According to DFT-r2SCAN, Co6Fe [I4/mmm, No. 139] has a states at the Fermi level of 0.80 per eV per atom.